{"compound": "strontium hydride iodide", "space_group": "P-6m2", "method": "r²SCAN+rVV10", "net magnetic moment μ [μ_B/atom]": 0.00}